Calculated properties

[GGA-PBEsol] monoclinic ordered ZnS0.6Te0.4 in Cm, #8, neutral Te-on-S antisite (Te_S) (site 1 of 3), 30-atom cell, from the pure elements: defect formation enthalpy ΔH_f = 0.9 eV
[rVV10] hexagonal Ta2Fe3Sn in P63/mmc, #194, neutral vacant Ta site (Va_Ta), 36-atom cell, from the pure elements (remark: doubtful: it includes the strain energy of another functional's geometry): defect formation enthalpy ΔH_f = 2.2 eV
[GGA-PBEsol] tetragonal Mg2Rh in I4/mmm, #139, neutral vacant Rh site (Va_Rh), 27-atom cell, Mg-rich: defect formation enthalpy ΔH_f = 0.4 eV
[PET-OMat-S (machine-learned potential)] rhombohedral Hf6TiC7 in R-3m, #166, neutral C self-interstitial (C_i), 42-atom cell, from the pure elements: defect formation enthalpy ΔH_f = 2.5 eV
[HSE06 hybrid DFT] rhombohedral Hf2V3Fe in R-3m, #166, neutral vacant Hf site (Va_Hf), 24-atom cell, from the pure elements (remark: doubtful: it includes the strain energy of another functional's geometry): defect formation enthalpy ΔH_f = 5.3 eV
[r2SCAN meta-GGA] orthorhombic Ir6Zn5Ge in Cmmm, #65, neutral vacant Zn site (Va_Zn) (site 3 of 3), 36-atom cell, from the pure elements: defect formation enthalpy ΔH_f = 2.6 eV
[PET-MAD-S 1.6 (machine-learned potential)] tetragonal Sr2Ir4GeSb3 in P-4m2, #115, neutral Ge-on-Ir antisite (Ge_Ir) (site 3 of 3), 30-atom cell, from the pure elements: defect formation enthalpy ΔH_f = 1.2 eV
[PET-OMat-S (machine-learned potential)] rhombohedral Mo3Se3I in R-3, #148, neutral Se-on-I antisite (Se_I), 28-atom cell, from the pure elements: defect formation enthalpy ΔH_f = 0.0 eV
[r2SCAN meta-GGA] trigonal SrZn2F6 in P-31m, #162, neutral vacant F site (Va_F), 27-atom cell, from the pure elements: defect formation enthalpy ΔH_f = 5.9 eV
[GGA-PBEsol] trigonal Ba3Sc2HfO9 in P-3m1, #164, neutral vacant Ba site (Va_Ba) (site 1 of 2), 30-atom cell, from the pure elements: defect formation enthalpy ΔH_f = 9.5 eV
[GGA-PBEsol] tetragonal W2RuB2 in P4/mbm, #127, neutral Ru-on-W antisite (Ru_W), 30-atom cell, from the pure elements: defect formation enthalpy ΔH_f = 0.2 eV
[GGA-PBEsol] cubic HfPtNiZn in F-43m, #216, neutral Pt-on-Hf antisite (Pt_Hf), 32-atom cell, from the pure elements: defect formation enthalpy ΔH_f = 1.7 eV